Compound & Symmetry & Case & Functional & Remark & E$_{form}$ [eV] \\
\hline
Mo$_4$NbP$_6$Ta & P$\bar{6}$m2 & neutral Mo-on-Nb antisite defect, 48-atom supercell, referenced to the pure elements & SevenNet-l3i5 (machine-learned potential) & - & 0.97 \\
TaPt4 & C2/m & neutral Ta vacancy, 30-atom cell, Pt-rich & DFT-PBEsol & doubtful: it relaxed to a cell whose proportions differ from the given one's by over 8% & 1.76 \\